Simulation summary

1. Bi4Ta2O11 (P-1): HSE06 with spin-orbit coupling HSE06 band gap including spin-orbit coupling 3.65 eV, spin splitting at the top of the valence band with the HSE06 hybrid functional 0.000 meV, linear spin-splitting coefficient at the valence band maximum (HSE06) 0.00 eV Å, relative weight of the Rashba component in the HSE06 valence-band-edge spin texture 0.00 %, CBM spin splitting (HSE06) 0.000 meV, HSE06 k-linear spin-splitting coefficient at the CBM 0.00 eV Å